Relaxed structures from a DFT study of N on O's site near the interface of amorphous HfO2 on amorphous In3GaZn2O8

They can include metastable forms and reference structures, such as a clean host or a free molecule. Learned potentials proposed many of the starting structures, and made any amorphous part.

A periodic cell (Ga20Hf80In60NO319Zn40, charge +1), relaxed in HSE06:
520
Lattice="11 11 0 -11 11 0 0 0 26.6804" pbc="T T T"
O 4.331 5.799 0.316
In 1.719 9.261 0.268
O 4.334 16.779 0.316
In 1.718 20.25 0.274
O -5.939 11.03 0.523
O 5.063 11.029 0.529
O -7.52 8.292 0.711
O 3.477 8.3 0.716
Ga 0.826 4.088 0.76
Ga 0.828 15.091 0.758
O -0.497 5.405 0.914
O -0.502 16.401 0.901
In -1.365 1.833 0.968
In -1.361 12.83 0.965
O 0.409 7.796 1.115
Zn -5.928 12.889 1.113
Zn 5.08 12.892 1.112
O 0.407 18.791 1.119
O -3.967 5.314 1.429
Zn -4.097 7.404 1.422
Zn 6.901 7.405 1.421
O -3.967 16.319 1.422
O -3.574 9.684 1.469
O 7.42 9.681 1.475
O -2.145 7.364 1.563
O -2.145 18.366 1.562
In -1.39 9.405 1.794
In -1.395 20.404 1.799
O 0.604 2.598 1.918
O 0.699 10.224 1.896
In -9.101 11.949 1.94
In 1.902 11.953 1.948
O 0.605 13.6 1.913
O 0.694 21.221 1.899
O 1.94 5.076 1.967
In -6.15 9.527 1.959
In 4.852 9.528 1.968
O 1.937 16.079 1.965
In 3.662 6.535 2.108
In 3.663 17.529 2.101
Zn -3.783 11.415 2.324
Zn 7.214 11.411 2.333
In -2.101 16.276 2.348
In -2.1 5.273 2.352
Ga 0.734 6.472 2.401
O -7.437 13.153 2.439
O 3.569 13.157 2.436
Zn -5.051 15.136 2.439
Ga 0.736 17.473 2.407
O -1.764 11.415 2.482
O 9.231 11.415 2.49
O -4.546 13.289 2.513
O 6.45 13.286 2.526
Zn 5.955 15.134 2.458
O -1.826 3.21 2.772
O -5.623 7.633 2.75
O 5.379 7.633 2.756
O -1.824 14.213 2.764
O -7.891 10.413 2.917
O 3.112 10.416 2.921
Zn 3.029 3.826 3.266
O 2.119 7.373 3.26
Zn 3.028 14.826 3.261
O 2.123 18.373 3.259
O 4.611 5.041 3.433
O 4.609 16.042 3.435
O -5.243 10.71 3.549
O 5.764 10.704 3.565
O -0.511 16.984 3.65
O -0.507 5.983 3.651
In 1.523 9.262 3.691
In 1.522 20.261 3.693
O -0.752 9.099 3.88
Zn -6.802 11.846 3.858
Zn 4.21 11.85 3.852
O -0.754 20.098 3.886
In 0.011 3.343 4.003
Zn -3.225 13.446 3.976
Zn 7.778 13.436 3.987
In 0.009 14.338 4.001
O -3.105 5.616 4.239
O -3.108 16.617 4.24
O 0.659 1.269 4.31
O 0.661 12.264 4.303
In -1.072 11.115 4.525
In 9.931 11.116 4.529
In -5.242 6.577 4.657
In 5.76 6.573 4.665
In -1.778 7.388 4.665
O 1.851 14.99 4.744
In -1.778 18.386 4.669
O 1.855 3.988 4.754
O -3.734 8.096 4.847
O 7.267 8.092 4.861
O -3.004 11.678 4.935
O 7.998 11.666 4.96
In -4.386 9.931 5.311
In 6.621 9.926 5.337
O -7.537 12.291 5.527
O 3.457 12.291 5.516
O -1.193 3.668 5.634
O -1.201 14.655 5.629
O 3.816 6.89 5.659
O -9.169 9.292 5.739
O 1.835 9.296 5.739
O -3.936 14.084 5.691
O 7.069 14.081 5.698
O 3.817 17.889 5.663
Ga -2.909 4.644 5.855
Ga -2.911 15.643 5.854
In 2.597 5.248 6.222
In 2.6 16.239 6.217
O -4.682 5.51 6.341
O -6.273 9.686 6.319
O 4.728 9.681 6.325
In -9.478 12.08 6.257
In 1.522 12.059 6.253
O -4.681 16.509 6.357
O -1.104 7.875 6.549
Ga -7.665 8.45 6.502
Ga 3.334 8.448 6.506
O -0.36 10.984 6.52
O 10.639 10.992 6.526
O -1.111 18.881 6.556
Ga -6.749 11.374 6.938
Ga 4.245 11.374 6.918
Zn -5.493 14.571 6.874
Zn 5.508 14.575 6.869
Zn 0.309 9.121 6.974
In -3.385 12.406 6.96
In 7.606 12.401 6.977
Zn 0.304 20.131 6.97
O -3.556 10.338 7.177
O 7.418 10.332 7.227
O 5.55 12.545 7.403
O -5.442 12.552 7.407
O 3.842 4.252 7.492
O -2.186 5.265 7.462
O 1.031 5.468 7.505
O 3.836 15.236 7.485
O -2.184 16.258 7.46
O 1.009 16.463 7.472
In -0.421 3.934 7.661
In -0.424 14.917 7.656
O 0.847 2.208 7.921
Ga -1.844 6.995 7.941
O -8.28 11.25 7.926
O 2.735 11.23 7.931
O 0.855 13.194 7.915
Ga -1.845 17.987 7.942
O -1.917 2.284 8.059
O -1.909 13.273 8.06
Zn -4.652 6.037 8.158
O 2.81 8.06 8.231
Zn -4.627 17.009 8.188
O 2.793 19.073 8.225
In -0.681 11.539 8.553
In 10.289 11.546 8.554
O -3.459 7.519 8.727
O -4.661 15.05 8.816
O 6.332 15.068 8.794
O -3.454 18.491 8.752
O 0.481 9.719 8.855
O 0.453 20.729 8.86
Zn 1.497 6.673 9.003
In -3.964 9.621 9.048
Zn 1.469 17.669 8.962
In 7.024 9.566 9.099
O -0.585 6.975 9.288
O -0.589 17.971 9.294
Zn -5.571 12.291 9.437
Zn 5.419 12.263 9.416
Zn 2.146 12.847 9.353
Zn -8.864 12.888 9.359
In 4.3 4.436 9.533
In -8.401 9.737 9.52
In 2.612 9.699 9.545
O -5.98 10.343 9.509
In 4.312 15.418 9.533
O 5.048 10.328 9.604
In -2.978 3.357 9.736
O -1.955 9.992 9.71
O 9.007 10.004 9.741
O -3.691 12.207 9.678
O 7.286 12.281 9.711
In -2.975 14.315 9.746
O -0.958 4.204 9.79
O -5.736 6.391 9.816
O -0.971 15.187 9.791
O 5.287 6.361 9.885
O -7.015 13.433 9.893
O 3.989 13.406 9.885
Ga -0.492 8.756 10.248
O 2.66 16.598 10.221
Ga -0.516 19.752 10.231
O 2.678 5.615 10.293
O -0.594 1.164 10.502
O -0.546 12.143 10.509
O 1.314 8.006 10.709
O 1.349 18.995 10.68
Ga -1.192 5.868 10.781
O -8.679 11.399 10.757
O 2.341 11.367 10.758
Ga -1.205 16.841 10.79
In -3.997 7.027 10.961
In -3.986 17.957 11.039
O -4.333 9.049 11.13
In 3.757 18.137 11.105
O 1.645 2.917 11.188
O -2.991 5.242 11.152
O 6.645 8.977 11.206
In -2.456 11.516 11.196
In 8.491 11.578 11.224
O 1.657 13.889 11.182
O -2.98 16.176 11.239
In 3.834 7.07 11.255
O -1.831 7.625 11.322
O -1.849 18.597 11.317
O -7.408 9.105 11.51
Ga -5.833 10.086 11.467
In -0.39 2.991 11.563
O 3.589 9.051 11.564
Ga 5.168 10.057 11.56
In -0.383 13.974 11.575
O -2.473 13.614 11.748
O -2.477 2.69 11.768
Zn -10.275 11.333 11.794
Zn 0.773 11.346 11.859
In -7.434 12.876 11.928
In 3.572 12.87 11.921
O -0.209 20.633 12.031
In 2.029 4.722 12.139
O -0.2 9.654 12.088
O -5.55 11.839 12.079
O 4.066 15.028 12.091
In 2.052 15.717 12.076
O -0.088 16.185 12.143
O -0.123 5.187 12.18
O 5.428 11.825 12.223
O -6.985 14.998 12.199
O -5.597 6.741 12.525
O 5.462 6.585 12.661
In 1.293 19.253 12.748
In 1.339 8.29 12.779
Zn -2.96 4.191 12.893
O -2.932 10.691 13.005
O 8.081 10.728 13.023
Zn -2.989 15.023 12.965
In -1.895 19.803 13.024
O -0.145 1.461 13.136
In -1.855 8.758 13.077
O 2.584 17.53 13.14
O 2.608 6.55 13.195
O -0.177 12.473 13.169
Ga 4.972 16.089 13.251
Ga -6.007 15.923 13.406
O 2.624 11.978 13.571
O 5.208 9.815 13.693
O -5.761 9.905 13.65
O -8.275 12.045 13.653
O 6.386 15.082 13.789
O -0.334 18.448 13.83
O -0.284 7.456 13.856
Zn -5.13 8.078 13.923
O 1.261 14.883 13.934
O 1.239 3.892 14
Zn 5.865 7.992 14.014
N -4.614 14.766 13.984
O -3.272 7.759 14.09
O 7.741 7.862 14.145
Hf -4.545 11.472 14.065
Hf 6.351 11.393 14.212
Zn -7.609 10.31 14.295
Zn 3.378 10.343 14.343
O -5.189 13.458 14.336
Hf 0.009 16.536 14.326
O -1.83 4.614 14.416
Hf -0.029 5.55 14.377
O -1.743 15.55 14.375
Zn 9.741 11.715 14.639
O 2.224 19.72 14.566
Hf 1.168 1.971 14.69
O 2.238 8.749 14.653
Hf 1.19 13.002 14.682
Zn -1.21 11.72 14.753
O 4.328 16.315 14.99
O 4.349 5.295 15.138
O 5.205 12.915 15.089
Hf 3.121 18.001 15.315
Hf 3.126 6.985 15.374
O -10.572 10.902 15.354
O 0.493 10.938 15.414
O -2.939 11.414 15.408
O 8.054 11.44 15.398
Zn -2.721 6.714 15.549
Zn -2.546 17.848 15.528
O -0.619 2.432 15.623
O -6.115 8.023 15.625
O 4.888 7.967 15.71
O -0.562 13.438 15.675
O 1.477 5.89 15.833
Hf 5.807 14.899 15.754
O 1.512 16.877 15.8
Hf -5.138 14.986 16.043
O -5.261 11.051 16.125
O -7.941 10.53 16.236
O 5.855 10.771 16.203
O 2.455 13.359 16.238
O -0.946 16.954 16.217
O -1.004 5.954 16.254
O 3.125 10.709 16.302
O -3.82 16.518 16.256
Hf -1.773 3.862 16.419
O -4.062 5.46 16.365
O -8.748 13.095 16.394
O 7.462 13.809 16.393
Hf -1.742 14.897 16.415
O -3.507 13.814 16.484
Hf 1.38 9.739 16.698
Hf 1.266 20.728 16.693
Hf 4.335 12.222 16.848
O -3.392 7.972 17.028
O -6.434 13.88 17.023
O 7.64 7.934 17.092
Hf -5.204 8.986 17.137
Hf 5.798 8.953 17.217
Hf -6.858 11.911 17.163
O 2.424 18.825 17.241
O 2.468 7.821 17.266
Hf 7.771 11.922 17.318
Hf -3.245 11.951 17.335
O 4.649 14.395 17.324
O -0.219 8.301 17.387
O -0.249 19.279 17.393
O 0.073 4.096 17.604
Hf 0.626 6.424 17.637
O 0.128 15.126 17.594
Hf 0.651 17.408 17.612
O -1.563 10.715 17.69
O 9.475 10.696 17.687
Hf 1.903 3.27 17.929
Hf 2.009 14.321 17.904
O -2.41 4.668 18.21
O -2.346 15.705 18.216
Hf -3.865 17.076 18.214
O -1.783 2.083 18.268
Hf -3.923 6.043 18.319
Hf -1.976 8.832 18.329
O 5.935 12.286 18.337
O -1.762 13.094 18.28
O -5.732 7.541 18.384
O -5.194 15.618 18.396
Hf -1.976 19.833 18.383
O 5.35 7.405 18.477
O 4.492 9.899 18.538
O -3.834 10.025 18.483
O 7.215 10.041 18.529
O -6.583 10.079 18.459
O -9.72 10.718 18.479
O 1.275 10.688 18.487
O -5.036 12.247 18.492
O 2.151 5.154 18.701
O 3.358 12.909 18.687
O 2.172 16.194 18.705
O -7.679 12.978 18.853
O 0.892 13.155 19.132
O 0.841 2.153 19.196
Hf -0.528 11.592 19.243
Hf -0.548 0.586 19.266
O 5.907 15.884 19.276
Hf -1.007 3.697 19.448
Hf -7.422 8.211 19.405
Hf 3.639 8.163 19.432
Hf -5.777 14.004 19.409
Hf 5.231 14.038 19.434
Hf -0.952 14.701 19.438
O -0.326 5.902 19.494
O -2.672 7.218 19.477
O -0.305 16.919 19.5
O -2.672 18.202 19.507
O 1.527 7.736 19.769
O 1.504 18.774 19.774
O -0.998 9.499 19.997
Hf 5.881 10.72 20.039
O -0.996 20.513 20.031
Hf -5.1 10.714 20.058
Hf 2.485 11.708 20.1
Hf -8.538 11.722 20.211
O 6.813 13.522 20.508
O -4.187 13.725 20.493
Hf 1.52 5.79 20.625
O 3.645 6.546 20.644
Hf 1.526 16.81 20.621
O 3.63 17.609 20.619
O -1.221 1.972 20.733
O -2.328 4.558 20.717
O 4.511 12.06 20.735
O -1.172 12.975 20.72
O -2.289 15.553 20.717
O 2.713 9.745 20.752
O -8.3 9.755 20.774
O -6.469 12.053 20.794
O -5.971 9.054 20.86
O 5.057 9.05 20.926
O -10.393 11.222 21.048
O 0.626 11.211 21.012
O 0.478 15.028 21.037
O 0.431 4.029 21.052
Hf -1.706 6.383 21.129
O 4.279 14.722 21.132
O -6.66 14.772 21.111
Hf -1.694 17.379 21.128
Hf 0.703 9.098 21.189
Hf 0.692 20.097 21.23
O -3.664 10.697 21.382
O 7.318 10.664 21.378
O 2.295 12.953 21.727
O -8.718 12.991 21.781
O 0.101 7.01 21.873
O 0.108 18.012 21.888
Hf -3.506 3.523 22.016
Hf 0.263 2.2 22.117
O -2.964 7.643 22.089
Hf 0.31 13.178 22.095
Hf -3.482 14.597 22.07
O -2.926 18.641 22.119
Hf 4.393 16.522 22.202
Hf 4.365 5.54 22.271
O -4.604 16.298 22.345
O -4.594 5.236 22.386
O 2.238 5.66 22.526
O 2.269 16.68 22.515
Hf -7.101 9.16 22.618
Hf 3.887 9.187 22.619
Hf -2.777 9.553 22.663
Hf 8.215 9.561 22.67
Hf -6.825 13.186 22.663
Hf 4.153 13.184 22.651
O 1.956 8.592 22.826
O -0.771 9.42 22.801
O 1.967 19.591 22.844
O -0.77 20.425 22.819
O -2.146 5.381 23.069
O -6.803 11.059 23.132
O 4.198 11.08 23.134
O -2.187 16.338 23.077
O -2.077 2.644 23.285
O -6.192 7.398 23.25
O 4.777 7.418 23.281
O -4.785 13.405 23.253
O 6.203 13.385 23.256
O -2.068 13.633 23.298
O 4.034 4.066 23.635
O 4.045 15.086 23.618
O 0.583 0.716 23.736
O 0.602 11.706 23.729
O 0.43 3.294 23.841
Hf -3.733 6.61 23.799
Hf 1.34 6.894 23.821
O 0.443 14.283 23.828
Hf -3.739 17.633 23.809
Hf 1.353 17.884 23.826
O -2.373 10.933 24.243
O 8.625 10.943 24.247
O -3.705 8.672 24.258
O 7.274 8.687 24.259
Hf -1.288 4.253 24.57
O -7.772 12.855 24.577
O 3.222 12.877 24.573
Hf -1.27 15.228 24.568
Hf -0.48 10.271 24.696
Hf -3.446 12.717 24.676
Hf 7.544 12.724 24.679
Hf -0.487 21.275 24.711
O -7.235 9.219 24.844
O -0.063 5.941 24.913
O 3.746 9.244 24.858
O -4.856 11.223 24.933
O 6.142 11.225 24.94
O -0.072 16.936 24.897
O -5.234 5.83 24.999
O 5.751 5.825 24.984
O 2.813 6.328 25.024
O 2.816 17.324 25.033
O 0.596 8.533 25.243
O 0.59 19.527 25.249
Hf 1.172 1.928 25.27
Hf -6.866 11.14 25.272
Hf 4.134 11.16 25.276
Hf 1.175 12.924 25.27
O -2.973 3.535 25.476
O -2.572 6.259 25.472
O -2.972 14.536 25.474
O -2.583 17.29 25.471
Hf 3.844 4.355 25.611
Hf -6.504 7.406 25.596
Hf 4.483 7.423 25.594
Hf 3.848 15.342 25.592
Hf -3.702 9.917 26.079
Hf 7.29 9.922 26.087
O -0.141 0.594 26.211
O -0.414 3.138 26.217
O -1.7 9.172 26.216
O -0.143 11.586 26.2
O -0.411 14.13 26.211
O -1.704 20.178 26.221
O 2.158 3.537 26.286
Zn -4.253 4.703 26.31
O 2.155 14.543 26.278
Zn -4.25 15.709 26.3
Hf -0.973 7.135 26.369
O -5.741 14.216 26.422
O 5.265 14.195 26.399
Hf -0.971 18.135 26.365
O -4.944 8.315 26.548
O 6.054 8.312 26.546
O -8.614 11.305 26.509
O 2.387 11.326 26.512
O -3.035 11.983 26.619
O 7.959 11.985 26.627
